{"compound": "second transition state in the aqueous oxidation of the Si-Si bond of SiH2(OH)-SiH3 (a cluster model of silicon) by H2O2 with NH3", "system": "3 further explicit waters, etchant at 1 mol/L, its parts already together, multistep oxidation; at this point: Si-O forms, Si-Si breaks, O-O breaks and H transfer", "method": "ωB97M-V/SMD//B3LYP-D4", "Si-Si Wiberg bond order (bond to the leaving group)": 0.74, "intrinsic atomic orbital charge on the central Si [e]": 1.01, "intrinsic atomic orbital charge on the leaving Si [e]": 0.26}
{"compound": "first intermediate in the aqueous cleavage of the Si-Si bond of SiH(OSiH3)2-SiH3 (a cluster model of silicon's native oxide) by OH⁻ with N(CH3)4⁺", "system": "3 further explicit waters, etchant at 1 mol/L, its parts already together, associative path; at this point: adduct", "method": "ωB97M-V/SMD//B3LYP-D4", "Si-Si Wiberg bond order (bond to the leaving group)": 0.90, "intrinsic atomic orbital charge on the central Si [e]": 1.21, "intrinsic atomic orbital charge on the leaving Si [e]": 0.28}
{"compound": "the third transition state in the aqueous cleavage of the Si-Si bond of SiH(NH2)2-SiH3 (a cluster model of silicon-rich nitride) by HF", "system": "3 further explicit waters, etchant at 1 mol/L, associative path; at this point: Si-O forms", "method": "ωB97M-V/SMD//B3LYP-D4", "Si-Si Wiberg bond order (bond to the leaving group)": 0.94, "intrinsic atomic orbital charge on the central Si [e]": 1.19, "intrinsic atomic orbital charge on the leaving Si [e]": 0.34, "Si-O Wiberg bond order (forming bond)": 0.10}
{"compound": "first intermediate in the aqueous cleavage of the Si-Si bond of SiH(SiH3)2-SiH3 (a cluster model of silicon) by HF2⁻", "system": "6 further explicit waters, etchant at 1 mol/L, associative path; at this point: adduct", "method": "ωB97M-V/SMD//B3LYP-D4", "Si-Si Wiberg bond order (bond to the leaving group)": 0.78, "intrinsic atomic orbital charge on the central Si [e]": 0.37, "intrinsic atomic orbital charge on the leaving Si [e]": 0.16, "Si-F Wiberg bond order (new bond)": 0.28}
{"compound": "second intermediate of Si-Si bond cleavage by F⁻ in water, computed on the SiF3-Si(OH)3 cluster model of silicon", "system": "3 further explicit waters, etchant at 1 mol/L, associative path; at this point: adduct", "method": "ωB97M-V/SMD//B3LYP-D4", "Si-Si Wiberg bond order (bond to the leaving group)": 0.71, "intrinsic atomic orbital charge on the central Si [e]": 1.68, "intrinsic atomic orbital charge on the leaving Si [e]": 1.27, "Si-O Wiberg bond order (new bond)": 0.52}
{"compound": "second transition state in the aqueous cleavage of the Si-Si bond of Si(OH)2-Si on an edge of a ten-atom cage cut from silicon and capped with H, as on a (100) face (a cluster model of silicon) by NH2O⁻", "system": "3 further explicit waters, etchant at 1 mol/L, associative path; at this point: Si-Si breaks", "method": "ωB97M-V/SMD//B3LYP-D4", "Si-Si Wiberg bond order (bond to the leaving group)": 0.29, "intrinsic atomic orbital charge on the central Si [e]": 1.41, "intrinsic atomic orbital charge on the leaving Si [e]": -0.39}
{"compound": "the second intermediate in the aqueous cleavage of the Si-Si bond of SiF3-SiH3 (a cluster model of silicon) by NH2O⁻", "system": "3 further explicit waters, etchant at 1 mol/L, associative path; at this point: adduct", "method": "ωB97M-V/SMD//B3LYP-D4", "Si-Si Wiberg bond order (bond to the leaving group)": 0.82, "intrinsic atomic orbital charge on the central Si [e]": 1.61, "intrinsic atomic orbital charge on the leaving Si [e]": 0.21}
{"compound": "first intermediate in the aqueous cleavage of the Si-Si bond of Si(SiH3)F2-SiH3 (a cluster model of silicon) by water", "system": "6 further explicit waters, in pure water, associative path; at this point: adduct", "method": "ωB97M-V/SMD//B3LYP-D4", "Si-Si Wiberg bond order (bond to the leaving group)": 0.92, "intrinsic atomic orbital charge on the central Si [e]": 1.16, "intrinsic atomic orbital charge on the leaving Si [e]": 0.31, "Si-O Wiberg bond order (new bond)": 0.66}
{"compound": "second transition state in the aqueous cleavage of the Si-Si bond of SiH2(NH2)-SiH3 (a cluster model of silicon-rich nitride) by F⁻", "system": "3 further explicit waters, etchant at 1 mol/L, associative path; at this point: H transfer", "method": "ωB97M-V/SMD//B3LYP-D4", "Si-Si Wiberg bond order (bond to the leaving group)": 0.95, "intrinsic atomic orbital charge on the central Si [e]": 0.86, "intrinsic atomic orbital charge on the leaving Si [e]": 0.31}
{"compound": "intermediate in the aqueous cleavage of the Si-Si bond of Si(SiH3)F2-SiH3 (a cluster model of silicon) by F⁻", "system": "no further explicit waters, etchant at 1 mol/L, associative path; at this point: adduct", "method": "ωB97M-V/SMD//B3LYP-D4", "Si-Si Wiberg bond order (bond to the leaving group)": 0.91, "intrinsic atomic orbital charge on the central Si [e]": 1.25, "intrinsic atomic orbital charge on the leaving Si [e]": 0.29}
{"compound": "the transition state in the aqueous cleavage of the Si-Si bond of SiH(OSiH3)2-SiH3 (a cluster model of silicon's native oxide) by acid hydrolysis with H3O⁺", "system": "3 further explicit waters, etchant at 1 mol/L, direct path with no adduct; at this point: Si-O forms, Si-Si breaks and 2 H transfers", "method": "ωB97M-V/SMD//B3LYP-D4", "Si-Si Wiberg bond order (bond to the leaving group)": 0.31, "intrinsic atomic orbital charge on the central Si [e]": 1.55, "intrinsic atomic orbital charge on the leaving Si [e]": -0.10, "Si-O Wiberg bond order (forming bond)": 0.48}